Calculated properties

Cu2 Ga2 Mo1 O16 W3 [#7] by HSE06 -> calculated band-gap energy (incl. SOC) 1.78 eV, volumetric mass density 7.44 g cm⁻³, energy above the convex hull of competing phases 56 meV per atom